hybrid DFT (HSE06) run on In₂NaKI₃Br (No. 6) finished: average volume per atom = 41 Å3/atom
PBEsol+D3(BJ) run on SrCO3 (R3m) finished: Debye temperature from elastic wave velocities = 414.8 K
DFT (LDA) run on WSrS₄ (No. 88) finished: mh* (harmonic average over directions) = 1.209 mₑ
CAM-B3LYP run on Ga₂InBAs₄ (No. 25) finished: computed smallest direct gap = 3.466 eV